Simulation summary

Crystal & Symmetry & System & Method & Result \\
\hline
(110)-oriented AlCoHfIr surface & F-43m & slab thickness = 8.7 Å & vdW-DF-cx & magnetic moment 0.00 Bohr magnetons per atom \\
Ag$_7$Au$_3$ & C2/m & - & r2SCAN meta-GGA & atomic volume 17.3 Å^3/atom \\